First-principles data

With DFT (PBE), we obtain for Ta5Ge3 [Fmmm] a density of states N(E) averaged over approximately EF ± 0.4 eV of 0.379 states/eV per atom.